[MS2] cubic MgCd3S4 in P-43m, No. 215, -1.6% biaxial strain parallel to (001): cell volume per atom = 24.4 Å³/atom
[LDA] trigonal In4Al2AsSb5 in P3m1, No. 156: cell volume per atom = 30.9 Å³/atom
[PET-OMat-S (machine-learned potential)] hexagonal PdCu2Sn2 in P-6m2, No. 187: elastic stiffness coefficient c44 = 21.89 GPa, ν_VRH = 0.367, isotropic aggregate VP = 3.989 km/s, vt (polycrystal) = 1.828 km/s, elastic Debye temperature θD = 231.6 K
[r2SCAN] rhombohedral Sr2ZrPbO6 in R3, No. 146 (remark: doubtful): cell volume per atom = 14.3 Å³/atom
[PBEsol] monoclinic SnTiSi2O7 in C2, No. 5: vt (polycrystal) = 4.009 km/s, elastic Debye temperature θD = 584.6 K
[GLLB-SC] trigonal GaAlN2 in P3m1, No. 156, P = 9 GPa: calculated direct band gap = 4.990 eV
[r2SCAN] rhombohedral Pb5S2Se2Te in R3m, No. 160 (remark: doubtful): directional harmonic mean hole mass ⟨1/mh*⟩⁻¹ = 0.148 m₀
[HISS+SOC] MgZn3Se4 in P-43m: elastic stiffness coefficient c44 = 36.92 GPa, ν_VRH = 0.312, isotropic aggregate VP = 4.574 km/s, vt (polycrystal) = 2.390 km/s, elastic Debye temperature θD = 277.7 K
[r2SCAN] RbNaTeCl6 in P312, -1.2% uniaxial strain along [1-100]: energy relative to the unstrained structure = 0.134 meV per atom, uniaxial stress (tension positive) = -0.106 GPa
[MACE-MPA-0 (machine-learned potential)] hexagonal La2CdCuSi2 in P-6m2, No. 187: Voigt–Reuss–Hill shear modulus = 40.31 GPa, polycrystalline Young's modulus (Hill) = 100.4 GPa, elastic stiffness coefficient c11 = 141.4 GPa, elastic stiffness coefficient c12 = 45.90 GPa, elastic stiffness coefficient c13 = 42.58 GPa, elastic stiffness coefficient c33 = 74.62 GPa
[WC] hexagonal Sc2SbBi in P63/mmc, No. 194 (remark: doubtful: it includes the strain energy of another functional's geometry): formation energy from the elements = -0.88 eV per atom
[HSE06] rhombohedral La2FeZnO6 in R-3, No. 148, P = 15 GPa: cell volume per atom = 10.8 Å³/atom